Ca2PbBr6 [C2/m], sheet, 2 layers by HSE06+D3 -> theoretical lowest direct band-gap energy E_dir 4.543 eV
CuInS2 [Pnma], (110) slab, 9.2 Å thick film by HSE06 -> theoretical lowest direct band-gap energy E_dir 1.799 eV; vs experimental value: bulk CuInS2 (tetragonal, I-42d): band gap 1.5 eV (direct)